Calculated properties

- Ru (ruthenium metal) [#194], W_Ru + N_i defect complex, 96-site supercell, pair separation 4.56 Å, 1 common host neighbor, N coordinated by 6 Ru: RPBE on rescaled r²SCAN geometries (remark: not checked against measurements; may not be converged with the k-mesh) binding energy of the complex (positive if association is favoured) 0.008 eV